First-principles data

r2SCAN on r2SCAN+rVV10 geometries predicts that intact adsorbed N2H4 on pristine Ru(0001) (coverage 0.99 × 10¹⁴ cm⁻²) has a work function Φ of the adsorbate/substrate system of 3.66 eV. r2SCAN on r2SCAN+rVV10 geometries gives intact adsorbed AlMe2Cl on bare NiAl(110) surface (coverage 1.08 × 10¹⁴ cm⁻²) a work function Φ of the adsorbate/substrate system of 4.96 eV. r2SCAN on r2SCAN+rVV10 geometries gives reacted GaEt3 (split into C2H5Ga (on Al and Ru) and 2 × C2H5 (on Ru)) on bare RuAl(110) surface (coverage 1.00 × 10¹⁴ cm⁻²) (remark: other products may be lower) a work function Φ of the adsorbate/substrate system of 3.67 eV. r2SCAN on r2SCAN+rVV10 geometries gives reacted SiCl2 (split into Si (on Mo) and 2 × Cl (on Mo)) on pristine Mo(110) (coverage 0.89 × 10¹⁴ cm⁻²) (remark: other products may be lower) a work function Φ of the adsorbate/substrate system of 4.62 eV. r2SCAN on r2SCAN+rVV10 geometries predicts that reacted Cl2 (split into 2 × Cl (on Cu)) on pristine Cu(111) (coverage 1.14 × 10¹⁴ cm⁻²) (remark: other products may be lower) has a work function Φ of the adsorbate/substrate system of 5.04 eV. r2SCAN on r2SCAN+rVV10 geometries predicts that intact adsorbed NH3 on Ir(111), with a quarter layer of O in fcc hollows (2×2) (coverage 0.98 per nm²) has a work function Φ of the adsorbate/substrate system of 4.78 eV. r2SCAN on r2SCAN+rVV10 geometries predicts that intact adsorbed HfCp(NMe2)3 on clean CoSi2(111) surface with Si–Co–Si trilayer termination (coverage 0.91 × 10¹⁴ cm⁻²) has a work function Φ of the adsorbate/substrate system of 3.18 eV. r2SCAN on r2SCAN+rVV10 geometries predicts that the adsorbed product of the step Hf(NMe2)4 → Hf(NMe2)3* + NMe2* on pristine Rh(111) (coverage 1.01 × 10¹⁴ cm⁻²) (remark: the product may have lower forms) has a work function Φ of the adsorbate/substrate system of 3.23 eV.